Calculated properties

F dopant at a symmetric tilt grain boundary in bcc W (Σ17, boundary plane (530), rotation axis [001]), substituting for W, 3.42 solute atoms per nm² | r2SCAN (remark: the solute changed the boundary's structure) | shortest F-W distance: 2.17 Å | Bader charge of the F solute: -0.83 e | expansion normal to the boundary, relative to the clean one: -0.26 Å